Simulation summary

* HfTiGe (P4/mbm), 1 + 1 superlattice: DFT (LDA) (remark: doubtful: the average over energy may be far from the value at the Fermi level itself, and can even change the other way) D(E) averaged from about 0.4 eV below to about 0.4 eV above EF 0.570 states/eV per atom
* ordered Ba0.5Sr0.5CaAg (C2/m), 2 + 2 superlattice: optPBE-vdW D(E) averaged from about 0.4 eV below to about 0.4 eV above EF 0.930 states/eV per atom
* ordered Ba0.25Sr0.75InAs0.5P0.5 (I4mm), 1 + 1 superlattice: DFT-r2SCAN D(E) averaged from about 0.4 eV below to about 0.4 eV above EF 0.267 states/eV per atom
* YAgGe (P63/mmc): r2SCAN-L D(E) averaged from about 0.4 eV below to about 0.4 eV above EF 0.326 states/eV per atom
* Zr6Si2BC (Amm2), 2 + 2 superlattice: DFT-PBEsol D(E) averaged from about 0.4 eV below to about 0.4 eV above EF 0.724 states/eV per atom
* Cu3Au-type VIr3: AM05 D(E) averaged from about 0.4 eV below to about 0.4 eV above EF 0.692 states/eV per atom
* IrRhSi2 (P21/m), 1 + 1 superlattice: PBEsol+SOC D(E) averaged from about 0.4 eV below to about 0.4 eV above EF 0.347 states/eV per atom
* ordered MnCo2Si0.5Ge0.5 (P4/mmm), 1 + 1 superlattice: DFT (LDA) D(E) averaged from about 0.4 eV below to about 0.4 eV above EF 0.510 states/eV per atom, spin polarization near the Fermi level 19.46 %, isotropic shear modulus μ (Hill approximation) 112.5 GPa, Hill Young's modulus EH 294.2 GPa, maximum local spin moment 2.963 Bohr magnetons, MAE (positive for easy axis) 0.003 meV/atom
* RuInSn (P4/nbm), 2 + 2 superlattice: DFT-PBEsol D(E) averaged from about 0.4 eV below to about 0.4 eV above EF 0.579 states/eV per atom
* MnAl2Ge (P63/mmc): DFT (LDA) D(E) averaged from about 0.4 eV below to about 0.4 eV above EF 0.530 states/eV per atom
* AgLaPd2Al2 (P-3m1): DFT-r2SCAN D(E) averaged from about 0.4 eV below to about 0.4 eV above EF 0.535 states/eV per atom
* XA-type Fe2NiAl: TPSS D(E) averaged from about 0.4 eV below to about 0.4 eV above EF 0.570 states/eV per atom, spin polarization near the Fermi level -14.94 %, maximum local spin moment 2.606 Bohr magnetons
* Pd2Si (Fm-3m): SCAN D(E) averaged from about 0.4 eV below to about 0.4 eV above EF 0.468 states/eV per atom
* Li2Au2Ni (Pmmn), 2 + 2 superlattice: DFT-PBEsol (remark: doubtful: the average over energy may be far from the value at the Fermi level itself, and can even change the other way) D(E) averaged from about 0.4 eV below to about 0.4 eV above EF 0.640 states/eV per atom
* Ge2BiAsSe2 (Cm), 1 + 1 superlattice: r2SCAN+D3(BJ) D(E) averaged from about 0.4 eV below to about 0.4 eV above EF 0.087 states/eV per atom
* MnFeNi4Ga2 (P4/mmm): HSEsol D(E) averaged from about 0.4 eV below to about 0.4 eV above EF 0.199 states/eV per atom, spin polarization near the Fermi level 31.61 %, maximum local spin moment 3.894 Bohr magnetons
* BaAg2SbAs (P4/mmm), 2 + 2 superlattice: DFT-PBEsol D(E) averaged from about 0.4 eV below to about 0.4 eV above EF 0.357 states/eV per atom
* Mo4IrRhCo2 (P4/mmm), 1 + 1 superlattice: r2SCAN+rVV10 D(E) averaged from about 0.4 eV below to about 0.4 eV above EF 0.615 states/eV per atom
* TaTiIr2Rh2Zn2 (P-4m2), 2 + 2 superlattice: DFT-PBEsol (remark: doubtful: the average over energy may be far from the value at the Fermi level itself, and can even change the other way) D(E) averaged from about 0.4 eV below to about 0.4 eV above EF 0.316 states/eV per atom
* Ti3Sn (Pmmn): MS-B86bl D(E) averaged from about 0.4 eV below to about 0.4 eV above EF 1.068 states/eV per atom
* BaSrAu3Al4As (Pmm2), 1 + 1 superlattice: TM D(E) averaged from about 0.4 eV below to about 0.4 eV above EF 0.475 states/eV per atom
* HfPdRuCu (P4/mmm), 1 + 1 superlattice: WC D(E) averaged from about 0.4 eV below to about 0.4 eV above EF 0.596 states/eV per atom
* Ba2HgSn (P4/mmm): MS-PBEl D(E) averaged from about 0.4 eV below to about 0.4 eV above EF 0.620 states/eV per atom
* YLuTa2N4 (P-3m1), 3 + 3 superlattice: DFT-r2SCAN D(E) averaged from about 0.4 eV below to about 0.4 eV above EF 0.029 states/eV per atom